Calculations on an In atom (bonded to 4 As at 2.62 Å; 8.1 Å into the In0.5Ga0.5As from the interface) in a stack of pseudomorphic In0.5Al0.5As on In0.5Ga0.5As(001) with PBEsol ΔSCF on HSE06 geometries (remark: atoms' shifts narrowly missed their lab check; one small model of the interface; the alloy is an ordered stand-in) yield a core-level In 3d binding-energy shift (relative to the mean line inside the In0.5Ga0.5As) of 0.00 eV, an initial-state part of the In 3d shift (relative to the mean line inside the In0.5Ga0.5As) of 0.00 eV and a final-state (screening) part of the In 3d shift (relative to the mean line inside the In0.5Ga0.5As) of 0.00 eV.